Calculated properties

At the r²SCAN level, a (0001)-oriented rhombohedral BaCu2Si surface in R-3m (top layer half a layer of Ba, then Cu) shows a tensile surface stress averaged over directions of 0.9 N/m.